First-principles data

| Compound | Space group | Case | Functional | Remark | Result |
|---|---|---|---|---|---|
| monoclinic CsInO₄RbTl | P2/m | - | LDA | - | calculated minimum direct energy gap 1.370 eV |
| orthorhombic Ge₄MnNi₃Y₂ | C222 | - | PET-OMat-S (machine-learned potential) | - | formation enthalpy -0.64 eV atom⁻¹ |
| tetragonal Ag₇Co | I4/mmm | - | PBEsol | not the ground state | K0 124 GPa |
| trigonal LaNi₂ScSn₂ | P3̄m1 | +2.25% shear strain between [11-20] and [0001] | MACE-MPA-0 (machine-learned potential) | - | E_strain 1.320 meV per atom; shearing stress 0.886 GPa |